{"formula": "W5Mo3 (110) surface", "sg": "No. 123", "xc": "DFT-r2SCAN", "work function [eV]": 4.71}
{"formula": "Ag2ZnSnS4", "sg": "I-42m", "xc": "DFT-r2SCAN", "binding energy of a hydrogen-like donor [meV]": 22.5, "orbital radius of a hydrogen-like donor [Å]": 32.8, "static permittivity that screens a point charge": 9.7}
{"formula": "BaWTeO5F2", "sg": "P21/c", "case": "neutral Te vacancy", "xc": "r²SCAN+rVV10", "change of the net moment by a vacancy [μB]": 0.00}
{"formula": "Mg4HgS5", "sg": "No. 82", "xc": "DD-RSH-CAM with spin-orbit coupling", "calculated excess of the least direct gap over the band gap by DD-RSH-CAM [eV]": 0.00}